Compound & Symmetry & Case & Functional & Result \\
\hline
Sn₂Pb₂P₂BrCl & P2/m & - & DFT (PBEsol) & crystal density 6.447 g cm⁻³; nearest-neighbor distance averaged over all atoms 2.889 Å; cell parameter a 7.145 Å; cell parameter along the b axis 4.156 Å; c-axis length 7.609 Å; lattice parameter β (conventional cell) 109.1 degrees \\
chalcopyrite cadmium silicon arsenide & - & (110) slab, 6.3 Å thin film & DFT-LDA & surface energy σ 0.75 J m⁻² \\
YSc₂N₃ & P-3m1 & carbon-on-nitrogen substitution (CN) (site 3 of 3), C doping level: 16.7% & DFT (PBE) & cell parameter a 3.299 Å; c-axis length 16.31 Å; mean dopant–neighbour distance over the 6 closest atoms 2.364 Å; relative variation of the volume per atom 1.901 % \\
TiGeSi & P2 & Sc substituting for Ti (next to 5 Ge, 5 Si and 4 Ti), 25% Sc & r2SCAN meta-GGA & electronic density of states near the Fermi level (within about 0.4 eV) 0.406 states/eV per atom \\